First-principles data

transition-state theory on r2SCAN+rVV10 gives the reaction Si-H* + HfCl4 → Si-Cl* + HfHCl3 (ligand's swap with surface hydrogen) on H-saturated Si(100)-(2×1) dimer surface, one H per dimer atom (in-plane supercell area 1.18 nm²) (remark: not checked against measurements; the products lie above the transition state) a log10 k (s⁻¹) for barrier crossing from the adsorbed state, 300 °C of 2.1 and a log10 k (s⁻¹) for barrier crossing from the adsorbed state, 400 °C of 3.6. transition-state theory on rev-vdW-DF2//r2SCAN+rVV10 predicts that the reaction O-Hf(C5H5)(NMe2)2* + iPrOH → O-Hf(C5H5)(NMe2)(OiPr)* + HNMe2 (co-reactant's ligand exchange; following O-H* + HfCp(NMe2)3 → O-Hf(C5H5)(NMe2)2* + HNMe2; the grafted Hf is bonded to one O of the surface) on alpha-cristobalite SiO<sub>2</sub> (101) surface, single silanol coverage 4.9 /nm² (in-plane supercell area 1.63 nm²) (remark: r2SCAN+rVV10 missed its lab check on barriers; a higher saddle may lie on the way; a lower path may exist) has a log10 k (s⁻¹) for barrier crossing from the adsorbed state, 100 °C of 1.7, a log10 k (s⁻¹) for barrier crossing from the adsorbed state, 200 °C of 4.1, a log10 k (s⁻¹) for barrier crossing from the adsorbed state, 300 °C of 5.6 and a log10 k (s⁻¹) for barrier crossing from the adsorbed state, 400 °C of 6.7.